Calculated properties

* gaseous MoCl4(NEtMe), name: tetrachloro(ethylmethylamido)molybdenum: ωB97M-V//ωB97X-D3(BJ) (remark: not checked against measurements; far from the other functionals) IE_v 8.59 eV
* gaseous Al(NH3), name: amminealuminium: ωB97M-V//ωB97X-D3(BJ) (remark: not checked against measurements; a structure keeps a stray imaginary mode) IE_v 4.67 eV, IP_ad 4.71 eV, adiabatic electron affinity EA_ad (anion fragments into a weakly bound complex) 0.04 eV
* gaseous TaF4(NHMe), name: tetrafluoro(methylamido)tantalum: ωB97M-V//ωB97X-D3(BJ) (remark: not checked against measurements) IE_v 10.40 eV, IP_ad 9.30 eV, electron affinity (vertical) 0.31 eV, electron affinity (adiabatic) 0.80 eV, vertical detachment energy of the anion 1.50 eV
* gaseous ZnCl, name: zinc monochloride: ωB97M-V//ωB97X-D3(BJ) (remark: not checked against measurements) IE_v 8.98 eV, IP_ad 8.87 eV, electron affinity (vertical) 1.91 eV, electron affinity (adiabatic) 2.16 eV, vertical detachment energy of the anion 2.57 eV